Crystal  Space group  Functional  Result  observed
L10 PdFe  -  GGA-PBEsol  density 10.22 g/cm³; mean distance to the nearest neighbour 2.644 Å; lattice constant a 2.666 Å; lattice constant c 3.710 Å; mean distance from the Pd site to its 12 nearest neighbours 2.651 Å  a = 2.73, c = 3.73 Å (L1_0, small primitive tetragonal cell)
ZrVC2  P4/mmm  GGA-PBEsol  density 6.375 g/cm³; mean distance to the nearest neighbour 2.191 Å; lattice constant a 3.143 Å; lattice constant c 4.381 Å; mean distance from the Zr site to its 6 nearest neighbours 2.212 Å  -
cubic gallium(III) antimonide  -  GGA-PBE  density 5.300 g/cm³; mean distance to the nearest neighbour 2.691 Å; lattice constant a 6.214 Å; mean distance from the Sb site to its 4 nearest neighbours 2.691 Å  density 5.6 g/cm³ (zincblende, 300 K), a = 6.094 Å (300 K)
MoReSe4  Cm  rev-vdW-DF2  density 8.139 g/cm³; mean distance to the nearest neighbour 2.523 Å; lattice constant a 13.23 Å; lattice constant b 3.255 Å; lattice constant c 5.730 Å; β of the conventional cell 98.64 °  -
Ir3MgN  Pm-3m  GGA-PBE  density 14.84 g/cm³; mean distance to the nearest neighbour 2.219 Å; lattice constant a 4.098 Å; mean distance from the Mg site to its 12 nearest neighbours 2.898 Å  -
TaTiSi4  Amm2  GGA-PBE  density 6.427 g/cm³; mean distance to the nearest neighbour 2.519 Å; lattice constant a 3.591 Å; lattice constant b 3.556 Å; lattice constant c 13.81 Å; mean distance from the Ta site to its 10 nearest neighbours 2.722 Å  -
Pb6S5Te  P3m1  GGA-PBEsol  density 6.389 g/cm³; mean distance to the nearest neighbour 2.903 Å; lattice constant a 5.079 Å; lattice constant c 17.82 Å; mean distance from the Pb site to its 4 nearest neighbours 2.926 Å  -
Hf2ZrV2S10  R3m  GGA-PBEsol  density 5.375 g/cm³; mean distance to the nearest neighbour 2.543 Å; lattice constant a 4.120 Å; lattice constant c 54.88 Å; mean distance from the S site to its first shell of neighbours 2.813 Å  -